Q: What does PBEsol+SOC give for CaCuF6 (calcium copper fluoride) (R-3)?
A: The calculated electronic band gap is 0.00 eV.

Task: estimate the GGA-PBEsol result for SrVNO2 (P4mm) (remark: doubtful).
Answer: electron effective mass 0.54 m_e

Q: What does r²SCAN+D3(BJ)-ATM give for pyrochlore Ta2Ca2O7?
A: The formation enthalpy is -3.35 eV per atom.

Q: What does GGA-PBEsol give for In6PAs3Sb2 (P3m1)?
A: The B0 is 51 GPa.

Task: estimate the optB88-vdW result for ZrTiS6 (zirconium titanium sulfide) (Pm).
Answer: formation enthalpy -1.39 eV per atom

Task: estimate the GW (G₀W₀@r²SCAN) result for InB3N4 (Cm).
Answer: calculated electronic band gap 1.72 eV

Task: estimate the PBEsol+DMFT result for D019 SnFe3.
Answer: largest persistent d-electron local moment in the paramagnet 1.883 μ_B, maximum equal-time d-shell moment 2.380 μ_B and quasiparticle mass enhancement 5.077

Task: estimate the r²SCAN+SOC result for Ta2Rh2In (I4/mmm) (remark: doubtful: it includes the strain energy of another functional's geometry).
Answer: formation enthalpy -0.48 eV per atom